First-principles data

[PBEsol + Boltzmann transport with a constant mean free path] mitrofanovite Pt3Te4 (R-3m), r2SCAN structure (remark: the same calculation in r2SCAN missed its lab check; without dispersion, so weakly bound layers or chains may lie too far apart; so anisotropic that a polycrystal's value can lie far from the mean): ordinary Hall effect (OHE) coefficient in a weak a-axis magnetic field at 295 K (negative for electrons) = 2.77 ×10⁻¹⁰ m³/C, normal Hall coefficient at 295 K in a weak magnetic field parallel to c (negative for n-type conduction) = 4.57 ×10⁻¹⁰ m³/C, directionally averaged low-field Hall coefficient R0 at T = 295 K = 3.37 ×10⁻¹⁰ m³/C
[scalar-relativistic ωB97M-V] isolated neutral F–Ga atom pair, lowest-energy state found, zero impact parameter, as a function of c.m. collision energy (remark: not checked against measurements): minimum internuclear distance at a collision energy of 1 eV = 1.297 Å, minimum internuclear distance at a collision energy of 3 eV = 1.259 Å, minimum internuclear distance at a collision energy of 10 eV = 1.166 Å, minimum internuclear distance at a collision energy of 30 eV = 1.026 Å, minimum internuclear distance at a collision energy of 100 eV = 0.822 Å, minimum internuclear distance at a collision energy of 300 eV = 0.604 Å
[rev-vdW-DF2//r2SCAN+rVV10] methyl-functionalized amorphous SiO2 (model of SiOCH) with 2.8 Si-CH3/nm² and 1.4 OH/nm², reaction O-H* + Ru(tmm)(CO)3 → O-Ru(CO)3(tmm·H)* (Ru(tmm)(CO)3 = tricarbonyl(trimethylenemethane)ruthenium) at a full inhibitor layer of butanoic acid (bound by nPrCOOH + OH* → C4H7O2* + H2O; 0.7 per nm²), supercell area of 1.45 nm² (remark: not checked against measurements; one patch of a glass that a learned potential made; the slab may have a lower form): energy of the transition state with respect to the separated reactants = 2.08 eV, ETS − EIS, with the adsorbed state as initial state (IS) = 2.56 eV, ETS(inhibited) − ETS(uninhibited), each at its best site = 1.61 eV, reaction energy from the separated reactants to the adsorbed products = 1.19 eV
[r2SCAN on r2SCAN+rVV10 geometries] non-crystalline Si2N2O, reaction Si-O + H2 → Si-H + H-O of one molecule with one Si-O bond, for one representative 1.64 Å Si–O bond, attacked Si coordinated by 1 O and 3 N, leaving O by 2 Si, Si–O–Si angle 157° (remark: the same calculation in r2SCAN+rVV10 missed its lab check on reaction energies; a learned potential made the glass): energy of reaction from the separated gas molecule and glass, negative when energetically favored = 1.94 eV